Task: estimate the HSE06 hybrid DFT result for B1 Cu1 S1 Se1 in Cc, no. 9 (+0.8% biaxial strain parallel to (100)).
Answer: longest Se bond length in the first coordination shell 2.083 Å and out-of-plane strain normal to (100) -0.487 %

Q: What does r2SCAN+D3(BJ) give for Se3 Ti1 in Cmcm, no. 63?
A: The longest Se bond length in the first coordination shell is 2.991 Å.